Computed values

When rhombohedral MoAl6O12 in R-3 is calculated with PBEsol0, the elastic constant C33 is 394.0 GPa, the elastic constant C44 is 158.1 GPa, the Poisson's ratio (Hill average) is 0.279, the longitudinal speed of sound in a polycrystal is 9.754 km/s, the transverse speed of sound in a polycrystal is 5.404 km/s and the elastic Debye temperature is 867.6 K.
When ScPbIO6 in P312 (on the lattice of GaPbIO6) is calculated with MACE-MPA-0 (machine-learned potential), the shear modulus (Hill average) is 39.29 GPa, the Young's modulus (Hill average) is 105.3 GPa, the elastic constant C11 is 181.9 GPa, the elastic constant C12 is 111.2 GPa, the elastic constant C13 is 68.89 GPa and the elastic constant C33 is 148.6 GPa.
When tetragonal AlCu2Pd in P4/mmm is calculated with LAK (remark: doubtful: it includes the strain energy of another functional's geometry), the formation energy is -0.33 eV/atom.
When cubic titanium orthosilicate in F-43m is calculated with GW (G0W0 from HSE06), the calculated band gap is 7.87 eV.
We ran DFT (r2SCAN) on monoclinic CsHN2MoO9 in P2_1/c and found that its shear modulus (Hill average) is 3.53 GPa, its Young's modulus (Hill average) is 9.37 GPa, its Poisson's ratio (Hill average) is 0.328, its longitudinal speed of sound in a polycrystal is 2.155 km/s and its transverse speed of sound in a polycrystal is 1.090 km/s.
We ran DFT (r2SCAN) on BaMgF4 in Cmcm (+3% uniaxial strain along [010]) (remark: doubtful: two programs disagree under PBEsol) and found that its hole mass (harmonic mean over directions) is 7.354 m_e.
We ran HSE12s on monoclinic VNbHf2O8F2 in Cm and found that its calculated band gap is 5.00 eV.
We ran rev-vdW-DF2 on trigonal ordered MoSSe0.5Te0.5 in P3m1 (-3% biaxial strain in (0001), no Poisson relaxation) (remark: without LO-TO splitting) and found that its highest zone-center phonon frequency is 434 cm-1.
We ran DFT (LDA) on rhombohedral AlMo3Nb3Ta in R3 (remark: doubtful: it includes the strain energy of another functional's geometry) and found that its formation energy is -0.11 eV/atom.
We ran PET-MAD-S 1.6 (machine-learned potential) on orthorhombic Sc5SbTe4 in Immm and found that its formation energy is -1.28 eV/atom.
When triclinic ordered InAs0.5Sb0.5 in P1 is calculated with MACE-MPA-0 (machine-learned potential), the volume is 32.9 Å³/atom.
When Ti2VTe4 in P-1 (+2.4% biaxial strain in the (001) plane, other dimensions held) is calculated with PBEsol+DMFT, the calculated band gap is 0.00 eV.
We ran DFT (r2SCAN) on MgGeO3 in Pbca (-0.75% biaxial strain in the (001) plane) and found that its energy relative to the unstrained cell is 0.914 meV/atom and its mean in-plane stress, positive in tension is -1.740 GPa.
We ran rVV10 on triclinic C6H4ClNO2 in P1 (pressure: 2 GPa) (remark: without LO-TO splitting) and found that its highest zone-center phonon frequency is 3151 cm-1.
When tetragonal MgK2GeS4 in I-42m is calculated with BLYP+D3, the elastic constant C33 is 82.15 GPa, the elastic constant C44 is 9.26 GPa, the Poisson's ratio (Hill average) is 0.270, the longitudinal speed of sound in a polycrystal is 4.167 km/s, the transverse speed of sound in a polycrystal is 2.339 km/s and the elastic Debye temperature is 264.1 K.
When tetragonal Pb2HfBaO6 in P4mm is calculated with DFT (r2SCAN), the calculated smallest direct gap is 1.634 eV.
When trigonal BiSnPd2Au in P3m1 is calculated with DFT (PBEsol) (remark: without LO-TO splitting), the highest zone-center phonon frequency is 183 cm-1.
When CdGa3 in Cmmm (+2% uniaxial strain along [010]) is calculated with DFT (r2SCAN), the density of states within about 0.2 eV of the Fermi level is 0.336 states/eV per atom, the mean Fermi velocity is 12.38 10⁵ m/s and the uniaxial stress, positive in tension is 0.328 GPa.
We ran DFT (LDA) on tetragonal In3MgBa in I-4m2 (pressure: 3 GPa) and found that its density of states within about 0.2 eV of the Fermi level is 0.305 states/eV per atom.
We ran r2SCAN+rVV10 on trigonal VNbSSe3 in P3m1 (remark: doubtful) and found that its formation energy is -0.97 eV/atom.
When rhombohedral Cd7S5SeTe in R3m (pressure: 1.5 GPa) is calculated with DFT (PBEsol), the density of states within about 0.4 eV of the Fermi level is 0.134 states/eV per atom.
When tetragonal GaNi2W in P4/mmm is calculated with DFT (r2SCAN), the calculated band gap is 0.00 eV.
When cubic AlNi4W in F-43m is calculated with hybrid DFT (HSE06) (remark: doubtful), the net magnetic moment is 0.26 μB/atom.
We ran DFT (r2SCAN) on hexagonal SnInCa in P6_3/mmc (pressure: 1 GPa) and found that its volume is 26.3 Å³/atom.